Calculated properties

BaSrBr₂I₂ (space group Imma, #74) was studied in B3LYP (remark: doubtful: it includes the strain energy of another functional's geometry), where its energy of mixing from BaBrI and SrBrI in the P4/nmm structure equals 4.693 meV/atom.
Ba₃SrBr₄I₄ (space group I4mm, #107) was studied in HSE06 (remark: doubtful: it includes the strain energy of another functional's geometry), where its energy of mixing from BaBrI and SrBrI in the P4/nmm structure equals 3.237 meV/atom.